First-principles data

crystal & system & method & remark & result \\
\hline
cubic-derived (Fm-3m) HfO2 (111) film with 5 layers of metal ions and vacuum on both sides & in-plane lattice relaxed, with areas as cut, bare, held to its symmetry & one-shot HSE06 on r2SCAN+rVV10 orbitals and geometries & not checked against measurements; keeps its phase only while its symmetry is held & surface energy (mean of both faces) 0.85 J/m²; energy relative to the bulk monoclinic (P21/c) phase 470.4 meV per cation \\
freestanding (011)-oriented monoclinic ZrO2 (P21/c) thin film with a thickness of 8 cation layers & 1 × (2 N replacing 3 O) per surface in a 38 Å² cell & r2SCAN+rVV10 & not checked against measurements & surface energy (mean of both faces, relative to the crystal and free NH3 and H2O at 0 K) 3.94 J/m²; energy relative to the bulk monoclinic (P21/c) phase and free NH3 and H2O at 0 K 1166.7 meV per cation; energy change from the bare film (per 3 O replaced by 2 N, taking up NH3 and giving off H2O, negative if favorable) 5.068 eV; magnitude of the difference between its faces' vacuum levels 0.00 eV; change in ionisation energy from the bare film (from the bulk band edge, mean of both faces) -0.46 eV \\